{"formula": "Fe2Co3Ni2", "sg": "R3m, #160", "case": "Rh dopant on a Co site (RhCo) (next to 9 Co and 3 Fe), 16.7% Rh", "xc": "r²SCAN+rVV10", "DOS near E_F (about ±0.4 eV) [states/eV per atom]": 0.923, "spin polarization near the Fermi level [%]": -67.92, "net spin magnetic moment per cell [Bohr magnetons]": 24.28, "maximum local spin moment [Bohr magnetons]": 2.962}
{"formula": "MgLa2GeO6", "sg": "R-3, #148", "case": "Gd dopant on a La site (GdLa), 1 in 6", "xc": "r2SCAN meta-GGA", "ΔE_sub [eV]": 0.47}
{"formula": "hexagonal Pd2Ge", "sg": "P-62m", "case": "Pb substituting for Pd (11-fold site), 8.33% Pb", "xc": "r²SCAN+SOC", "DOS near E_F (about ±0.4 eV) [states/eV per atom]": 0.317}
{"formula": "Mo4C3Si", "sg": "Pmm2, #25", "case": "B dopant on a C site (BC) (site 2 of 3), 16.7% B", "xc": "AM05", "DOS near E_F (about ±0.4 eV) [states/eV per atom]": 0.440}
{"formula": "Ti3Nb3Ge4", "sg": "C2, #5", "xc": "HISS", "DOS near E_F (about ±0.4 eV) [states/eV per atom]": 0.275}
{"formula": "Ca2YCu2", "sg": "P4/mbm, #127", "case": "Co dopant on a Cu site (CoCu), 1 in 12", "xc": "r²SCAN+rVV10", "DOS near E_F (about ±0.4 eV) [states/eV per atom]": 0.705}
{"formula": "Cd2SnSe4", "sg": "I-42m, #121", "case": "Zn dopant on a Cd site (ZnCd), 1 in 10", "xc": "HSE06 hybrid DFT", "calculated widest band gap in the vicinity of the Fermi level [eV]": 2.114, "calculated energy gap between occupied and unoccupied states [eV]": 2.114}
{"formula": "Ba3Sc2NbO9", "sg": "P-3m1, #164", "case": "neutral Ba vacancy (VBa) (site 1 of 2), 30-atom cell", "xc": "r2SCAN meta-GGA", "average outward displacement of the defect's nearest neighbors [Å]": 0.041, "maximum displacement of a host atom from its unrelaxed position [Å]": 0.114}
{"formula": "Hf8Ni6CuAu", "sg": "Cm", "xc": "HSE12s", "calculated E_g [eV]": 0.00}
{"formula": "Nb2Ir2GaSb", "sg": "I-42d, #122", "xc": "DFT (PBEsol)", "remark": "doubtful: the gap is so narrow that the bands may be inverted", "average electron effective mass [m0]": 0.23}
{"formula": "Mg5AuZn2", "sg": "Fmmm, #69", "case": "neutral Au interstitial (Au_i), 32-atom cell, from the pure elements", "xc": "DFT (PBEsol)", "E_form [eV]": 0.03}
{"formula": "Sc2RuIr", "sg": "Fm-3m, #225", "case": "(110) face, 9.0 Å film", "xc": "HSE06 hybrid DFT", "E_vac − E_F [eV]": 4.05}
{"formula": "Hf3Cr2C2N3", "sg": "R3m, #160", "case": "O dopant on a N site (ON) (site 1 of 3), 1 in 12", "xc": "r2SCAN meta-GGA", "remark": "doubtful", "DOS near E_F (about ±0.4 eV) [states/eV per atom]": 0.379, "spin polarization near the Fermi level [%]": 5.34, "net spin magnetic moment per cell [Bohr magnetons]": 8.72, "maximum local spin moment [Bohr magnetons]": 2.573}
{"formula": "Co2AuCuSn4", "sg": "P-3m1, #164", "case": "(10-10) face, 3.5 Å film", "xc": "DFT (PBEsol)", "remark": "doubtful", "magnetic moment per atom [μB/atom]": 0.17}
{"formula": "Ti6GaSi", "sg": "P-6m2, #187", "case": "neutral Ga-on-Ti antisite (GaTi) (site 1 of 2), 24-atom cell", "xc": "r2SCAN meta-GGA", "average outward displacement of the defect's nearest neighbors [Å]": -0.016, "maximum displacement of a host atom from its unrelaxed position [Å]": 0.147}
{"formula": "Au8CuGe2", "sg": "C2/m, #12", "case": "(010) face, 16.0 Å film", "xc": "DFT (PBEsol)", "DOS near E_F (about ±0.2 eV) [states/eV per atom]": 0.303}